Simulation summary

Crystal, Case, Functional, Remark, Shift in bulk-based ionization potential from the bare-slab value (averaged over both surfaces) [eV]
"a free-standing (01-12) film of 8 cation layers cut from α (corundum, R-3c) Al2O3", "indexed on a 4.8 × 4.8 × 13.0 Å cell, with 1 × (O replaced by NH) on each face per 24 Å² cell", one-shot HSE06 on r2SCAN+rVV10 orbitals and geometries, not checked against measurements; sensitive to the arrangement of H, -0.34
free-standing (111) slab of polar orthorhombic (Pca21) ZrO2 with 5 cation layers, "spontaneous polarization along c, positive termination takes up 1 OH⁻ and negative termination 1 H⁺, both per 46 Å²", one-shot HSE06 on r2SCAN+rVV10 orbitals and geometries, not checked against measurements; sensitive to the arrangement of H, -0.78
free-standing (110) slab of polar orthorhombic (Pca21) Hf0.5Zr0.5O2 with 8 cation layers, "polar c axis, layer-by-layer Hf/Zr ordering, 3 adsorbed HF per face per 37 Å² surface unit cell", one-shot HSE06 on r2SCAN+rVV10 orbitals and geometries, not checked against measurements; sensitive to the arrangement of H, 1.75
vacuum-separated HfO2 (110) slab containing 6 cation planes and constructed from the tetragonal structure (space group P42/nmc), "indexed with a = 3.6 Å, b = 3.6 Å, c = 5.2 Å, coverage of 2 HF per 26 Å² on each surface", one-shot HSE06 on r2SCAN+rVV10 orbitals and geometries, not checked against measurements; it may have no barrier to the lower form; the bare film was held to its symmetry; sensitive to the arrangement of H; only metastable, -0.82
free-standing wurtzite (P6_3mc) ZnO(10-10) slab with 6 cation layers, "2×1 slab, coverage of 2 HF per 34 Å² on each face", one-shot HSE06 on r2SCAN+rVV10 orbitals and geometries, not checked against measurements; sensitive to the arrangement of H, 1.81
"a free-standing (111) film of 5 cation layers cut from cubic (fluorite, Fm-3m) CeO2", with 1 H2O taken up on each face per 51 Å² cell, one-shot HSE06 on r2SCAN+rVV10 orbitals and geometries, not checked against measurements; sensitive to the arrangement of H, 0.06
self-supporting (100)-cut sheet of tetragonal anatase (I41/amd) TiO2 made up of 8 layers of cations, "2×1 slab, coverage of 4 HCl per 72 Å² on each face", one-shot HSE06 on r2SCAN+rVV10 orbitals and geometries, not checked against measurements; sensitive to the arrangement of H, 1.06
a free-standing (001) film of 6 cation layers cut from β (C2/m) Ga2O3, "indexed on a 12.2 × 3.0 × 5.8 Å cell, 2×1 cell, with 4 H2O taken up on each face per 37 Å² cell", one-shot HSE06 on r2SCAN+rVV10 orbitals and geometries, not checked against measurements; some molecules are loosely bound and turn easily; sensitive to the arrangement of H, -2.34
free-standing (100) film of 6 cation layers cut from body-centred tetragonal (P42/mnm) GaN, "Miller indices referred to a 5.5 × 5.5 × 3.2 Å cell, 2×1 surface cell, 2 HF adsorbed per 35 Å² cell on each surface", one-shot HSE06 on r2SCAN+rVV10 orbitals and geometries, not checked against measurements; sensitive to the arrangement of H, 2.15
unsupported (110) slab of rutile GeO2 (space group P42/mnm) containing 4 cation layers, "2×1 slab, coverage of 2 H2O per 36 Å² on each face", one-shot HSE06 on r2SCAN+rVV10 orbitals and geometries, not checked against measurements; sensitive to the arrangement of H, -1.54